DFT results

Mg$_{26}$HgSe$_{27}$ in Fm$\bar{3}$m by r2SCANh => theoretical band gap with spin-orbit coupling 2.27 eV, density 4.44 g/cm³, energy above competing phases 25 meV/atom